First-principles data

According to evGW0@PBEsol, MgHF (space group Pmn21, No. 31) has a theoretical band gap of 8.06 eV.
According to SevenNet-0 (machine-learned potential), ordered Ca2Si0.5Ge0.5O4 (space group Cmmm, No. 65) has an energy of formation of -2.71 eV/atom.
At the BEEF-vdW level, AlBrI2 (space group P-1, No. 2) (pressurized to 8 GPa) shows a volume of 28.1 Å³/atom.
According to DFT-PBEsol, NbMoWPt2Si6 (space group P1, No. 1) (remark: doubtful: the average over energy may be far from the value at the Fermi level itself, and can even change the other way) has a density of states within about 0.4 eV of the Fermi level of 0.467 states/eV per atom.
At the DFT (LDA) level, HgGaAlSe3Te (space group P1, No. 1) (remark: doubtful: it includes the strain energy of another functional's geometry) shows an energy of formation of -0.49 eV/atom.
At the DFT (r2SCAN) level, Ba2Se3 (space group P-1, No. 2) shows a volume of 34.3 Å³/atom.
According to PET-OMAD-S (machine-learned potential), ordered Cs2Mg0.5Cd0.5Sn (space group C2/m, No. 12) (C2/m-type order, 100% pairs of dissimilar atoms) has a volume of 44.0 Å³/atom.
At the DFT-PBEsol level, Au2Bi3 (space group P63/mmc, No. 194) shows a lattice constant a of 4.812 Å, a lattice constant c of 13.33 Å, a density of 12.68 g/cm³ and a mean distance to the nearest neighbour of 2.910 Å.
At the AM05 level, Y4Hf3Ge3O18 (space group Cm, No. 8) (remark: doubtful: it includes the strain energy of another functional's geometry) shows an energy of formation of -2.81 eV/atom.
According to hybrid DFT (HSE06), Na2YBiTe4 (space group P2/m, No. 10) has a theoretical smallest direct gap of 2.109 eV and a hole mass (harmonic mean over directions) of 0.366 m_e.
At the DFT (LDA) level, Sr3In2O5Se (space group P4/mmm) shows a volume of 16.8 Å³/atom.
At the MACE-MPA-0 (machine-learned potential) level, BaNaBiS3 (space group P21/m, No. 11) shows a lowest optical phonon at the zone centre (negative if imaginary) of 29.78 cm⁻¹.
According to revTPSS, TaNi7 (space group Fm-3m, No. 225) (remark: doubtful: it includes the strain energy of another functional's geometry) has an energy of formation of -0.11 eV/atom.
According to hybrid DFT (HSE06), SrPb2Hf3O9 (space group Cmmm, No. 65) has a theoretical smallest direct gap of 4.361 eV.
At the rev-vdW-DF2 level, Ga2TeS (space group P-3m1) (P-3m1 order with 0% unlike pairs) shows a volume of 26.1 Å³/atom.
At the DFT-PBEsol level, Cd2IrO4 (space group P2/m, No. 10) (constrained to the Mn2IrO4 lattice) shows a density of states within about 0.2 eV of the Fermi level of 0.602 states/eV per atom, a spin polarisation near the Fermi level of -34.06 %, a shear modulus (Hill average) of 39.42 GPa, a Young's modulus (Hill average) of 111.9 GPa, a largest spin moment on one atom of 0.308 μB and a Poisson's ratio (Hill average) of 0.419.
At the hybrid DFT (HSE06) level, Y2Cr2C3 (space group C2/m, No. 12) ((001) biaxial strain, ε = +2%) shows a volume of 13.5 Å³/atom.
At the HSE06+BSE level, α-CF4 (space group C2/c) (at 2 GPa) shows a binding energy of the lowest direct exciton of 3.378 eV, an energy of the lowest bright exciton of 9.933 eV and a refractive index at 589 nm with excitons of 1.380.
According to TASK, In2Al5P6As (space group R3m, No. 160) has a theoretical smallest direct gap of 3.205 eV.
According to DFT (r2SCAN), B7N2P2As3 (space group Cm, No. 8) has a hole mass (harmonic mean over directions) of 0.285 m_e.
According to SevenNet-l3i5 (machine-learned potential), Sc2PdSb3 (space group P-4m2) (remark: doubtful: it relaxed to a cell whose proportions differ from the given one's by over 8%) has a volume of 22.5 Å³/atom.
At the PET-MAD-S 1.6 (machine-learned potential) level, Ag2CdSiSTe3 (space group P1, No. 1) (P1-type order, 50% pairs of dissimilar atoms) shows a shear modulus (Hill average) of 13.54 GPa, a Young's modulus (Hill average) of 36.80 GPa, a highest zone-centre vibration of the computed cell of 488.2 cm⁻¹, an energy relative to the Cm order with 67% unlike pairs of 5.513 meV/atom, a Poisson's ratio (Hill average) of 0.358 and a longitudinal speed of sound in a polycrystal of 3.334 km/s.
At the MACE-MPA-0 (machine-learned potential) level, Sr2CaBN3 (space group P4/mmm, No. 123) shows a volume of 17.0 Å³/atom.
At the PET-OMat-S (machine-learned potential) level, Zr2Ti3Cr (space group R-3m, No. 166) (remark: without LO-TO splitting) shows a top optical phonon of 257 cm-1.
At the HSEsol level, arsenopyrite-type iridium dinitride ((100) biaxial strain, ε = -1.5%) shows a theoretical band gap of 1.09 eV.
At the vdW-DF3-opt1 level, Y2TaN3O (space group Immm) (at 10 GPa) shows a volume of 12.9 Å³/atom.
At the DFT-PBEsol level, MoGaO4 (space group Cmmm, No. 65) shows a theoretical band gap of 0.00 eV.
According to PET-OMAD-S (machine-learned potential), Ti4C3Sb (space group R-3m, No. 166) has a lowest optical phonon at the zone centre (negative if imaginary) of 92.13 cm⁻¹.
According to optB88-vdW, FeIr2Zn (space group P4/mmm, No. 123) ((001) biaxial strain, ε = +2%) has a net moment of 0.00 μB/atom.
At the DFT (r2SCAN) level, Ru3OsTe4Se4 (space group C2/m) (+1.5% uniaxial strain along [100], other dimensions held) shows a mean distance to the nearest neighbour of 2.548 Å, a shortest distance from Os to its first shell of neighbours of 2.508 Å and a longest distance from Os to its first shell of neighbours of 2.619 Å.
Measurements on SnO (P4/nmm) at ambient pressure find a band gap of 0.7 eV (indirect, approximate). At the HSE06+D3 level, SnO (space group Cmce) (at 6 GPa) shows a theoretical band gap of 1.53 eV.
According to TM, Al3N2As (space group I-4m2, No. 119) ((001) biaxial strain, ε = -1.5%) has a theoretical band gap of 0.00 eV.